Simulation summary

PdSi in No. 62, free-standing (010) nanofilm (thickness 0.69 nm), thickness of 4 atomic planes / RPBE on rescaled r²SCAN geometries / DOS at E$_F$: 0.319 states/(eV atom)
NiAl in No. 221, randomly distributed substitutional Nb on Al sites, defect site fraction 6.1/100 overall, 12% on Al sites, spin-polarized with FM initial guess / LDA on PBEsol geometries / DOS at E$_F$: 0.50 states/(eV atom)
Mo$_3$Al in No. 223, free-standing (100) nanofilm (thickness 1.42 nm), 11-layer slab, Al/Mo-terminated on both sides / PBEsol + non-self-consistent spin-orbit coupling on rescaled r²SCAN geometries / DOS at E$_F$: 0.589 states/(eV atom)
Au in No. 225, free-standing (111) nanofilm (thickness 0.71 nm), slab of 3 atomic layers, ordered N adlayer (6.8 atoms/nm²) on the top surface / RPBE on rescaled r²SCAN geometries / density of states at the Fermi energy per conductor atom: 0.512 states/(eV atom)
Mo$_3$Si in No. 223, N atoms randomly occupying interstitial sites, defect-to-lattice-site ratio 6.2:100 / r²SCAN on PBEsol geometries / DOS at E$_F$: 0.48 states/(eV atom)
Re in No. 194, free-standing (0001) nanofilm (thickness 0.67 nm), thickness of 3 atomic planes / PBEsol + non-self-consistent spin-orbit coupling on rescaled r²SCAN geometries / DOS at E$_F$: 1.14 states/(eV atom)
NiSi$_2$ in No. 225, free-standing (111) nanofilm (thickness 0.62 nm), atomic layers: 6, termination: Si on Ni (both surfaces), as-cut outer layer spacing: 0.78 Å / DFT-r2SCAN (remark: magnetic here, unlike the bulk, perhaps spuriously; another spin state competes) / DOS at E$_F$: 0.445 states/(eV atom)
OsSi in No. 221, free-standing wire, 0.56 nm across and running along [111],, 10-atom Os$_5$Si$_5$ repeat unit / RPBE on rescaled r²SCAN geometries (remark: partly reconstructed from the ideal cut; its moments gain little, and may vanish with more k-points) / DOS at E$_F$: 0.800 states/(eV atom)
ZrSi$_2$ in No. 63, free-standing (110) nanofilm (thickness 1.19 nm), atomic layers: 20, termination: Si on both faces, as-cut spacing to next Si layer: 0.37 Å / RPBE on rescaled r²SCAN geometries / DOS at E$_F$: 0.297 states/(eV atom)
Cu$_2$Al$_3$ in No. 164, free-standing (10$\bar{1}$0) nanofilm (thickness 2.91 nm), 25 atomic planes thick, aluminum outermost on each side / PBEsol on rescaled r²SCAN geometries / DOS at E$_F$: 0.281 states/(eV atom)
TaSi$_2$ in No. 180, free-standing wire, 1.18 nm across and running along [2$\bar{1}$$\bar{1}$0],, 36-atom Ta$_{12}$Si$_{24}$ repeat unit / RPBE on rescaled r²SCAN geometries (remark: partly reconstructed from the ideal cut) / DOS at E$_F$: 0.499 states/(eV atom)
Ta$_2$N in No. 164, free-standing wire, 0.44 nm across and running along [10$\bar{1}$0],, 6-atom Ta$_4$N$_2$ repeat unit / PBEsol on rescaled r²SCAN geometries (remark: functionals differ widely on its moments) / DOS at E$_F$: 1.02 states/(eV atom)
Pt$_2$Al$_3$ in No. 164, free-standing (10$\bar{1}$0) nanofilm (thickness 1.9 nm), 16 atomic planes thick, aluminum outermost on each side / PBEsol + non-self-consistent spin-orbit coupling on rescaled r²SCAN geometries / DOS at E$_F$: 0.151 states/(eV atom)
Cu in No. 225, randomly distributed substitutional Mo on Cu sites, 12.0 per 100 host sites, ferromagnetic initial configuration / LDA on PBEsol geometries (remark: relaxed without spin) / DOS at E$_F$: 0.50 states/(eV atom)
Al3Sc in Pm-3m, randomly placed Ar atoms on Sc sites, 2.9 per 100 lattice sites, or 12% of the Sc sites / LDA on PBEsol geometries / DOS at E$_F$: 0.34 states/(eV atom)
Co in No. 225, free-standing (111) nanofilm (thickness 3 nm), thickness of 15 atomic planes / DFT-PBEsol / DOS at E$_F$: 1.13 states/(eV atom)
Al$_3$Ir in No. 194, free-standing wire, 0.45 nm across and running along [0001],, 8-atom Al$_6$Ir$_2$ repeat unit / RPBE on rescaled r²SCAN geometries (remark: partly reconstructed from the ideal cut; run without spin, though it may be magnetic) / DOS at E$_F$: 0.895 states/(eV atom)
Os$_2$Al$_3$ in No. 139, free-standing (001) nanofilm (thickness 2.12 nm), atomic layers: 15, termination: Al on Os (both surfaces), as-cut outer layer spacing: 1.26 Å / PBEsol + non-self-consistent spin-orbit coupling on rescaled r²SCAN geometries / DOS at E$_F$: 0.301 states/(eV atom)
Rh in No. 225, randomly distributed substitutional Pt on Rh sites, defect-to-lattice-site ratio 25.0:100 / LDA on PBEsol geometries / DOS at E$_F$: 1.4 states/(eV atom)
Al in Fm-3m, randomly placed Sn atoms on Al sites, 25.0 per 100 lattice sites / r²SCAN on PBEsol geometries (remark: the lattice partly rebuilt itself on relaxing; a cell changed shape, which a film might not allow) / DOS at E$_F$: 0.41 states/(eV atom)
Al3Ti in I4/mmm, free-standing 2.97 nm thick (112) film, D022 structure, 13 atomic layers / PBEsol on rescaled r²SCAN geometries (remark: functionals differ widely on its moments) / DOS at E$_F$: 0.507 states/(eV atom)
TaAs in No. 109, free-standing (001) nanofilm (thickness 0.59 nm), 4 atomic layers thick, inequivalent surfaces, Ta-terminated top covered by an ordered nitrogen overlayer at 8.4 atoms nm⁻² / PBEsol + non-self-consistent spin-orbit coupling on rescaled r²SCAN geometries / density of states at the Fermi energy per conductor atom: 1.12 states/(eV atom)
TiSi$_2$ in No. 70, randomly distributed substitutional Pd on Ti sites, 11.9 defects per 100 lattice sites, i.e. 36% of the Ti sublattice / DFT-PBEsol / DOS at E$_F$: 0.36 states/(eV atom)
Ni2Al3 in P-3m1, free-standing 1.15 nm diameter [2-1-10] nanowire, 31 atoms per repeat, as Al19Ni12 / PBEsol on rescaled r²SCAN geometries / DOS at E$_F$: 0.279 states/(eV atom)
Hf$_2$Si in No. 140, disorder due to antisite defects, long-range atomic order 0.74, ordered limit 1, random limit 0 / LDA on PBEsol geometries / DOS at E$_F$: 0.63 states/(eV atom) / total energy per atom referenced to the perfect lattice: 0.278 eV per atom
PtAl$_2$ in No. 225, free-standing (110) nanofilm (thickness 2.92 nm), thickness of 14 atomic planes / RPBE on rescaled r²SCAN geometries / DOS at E$_F$: 0.407 states/(eV atom)
W in No. 229, randomly distributed substitutional Ti on W sites, defect-to-lattice-site ratio 3.0:100 / r²SCAN on PBEsol geometries / DOS at E$_F$: 0.39 states/(eV atom)
TaN in No. 225, free-standing wire, 1.02 nm across and running along [110],, 24-atom Ta$_{12}$N$_{12}$ repeat unit / RPBE on rescaled r²SCAN geometries / DOS at E$_F$: 0.180 states/(eV atom)
NiSi in No. 62, randomly distributed substitutional F on Si sites, 12.0 defects per 100 lattice sites, i.e. 24% of the Si sublattice / LDA on PBEsol geometries (remark: the lattice partly rebuilt itself on relaxing; a cell changed shape, which a film might not allow; not fully relaxed) / DOS at E$_F$: 0.40 states/(eV atom)
CuAl2 in I4/mcm, free-standing 1.12 nm thick (101) film, 18 atomic layers, both faces Al-terminated and cut 0.34 Å above the next Cu layer, with 4.3 F atoms/nm² adsorbed in an ordered layer on the top face / RPBE on rescaled r²SCAN geometries / density of states at the Fermi energy per conductor atom: 0.331 states/(eV atom)
Ni$_{48}$Al$_{12}$O$_{40}$ with an amorphous structure, quenched from the melt, started from a ferromagnetic spin configuration / DFT-PBEsol (remark: its elements have begun to separate, so it may depend on the cell's size; a learned potential made the glass) / density of states at the Fermi energy N(E$_F$): 0.75 states/(eV atom)
CoSi in No. 198, disorder due to antisite defects, degree of long-range order 0.90 on a scale from 0 (random) to 1 (ordered), ferromagnetic initial guess / r²SCAN on PBEsol geometries (remark: this functional tends to overestimate metals' moments) / DOS at E$_F$: 0.28 states/(eV atom) / total energy per atom referenced to the perfect lattice: 0.118 eV per atom